Crystal	Space group	Functional	Average volume per atom [Å3/atom]
GaMg2SrZn	I4mm	PET-OMAD-S (machine-learned potential)	23.5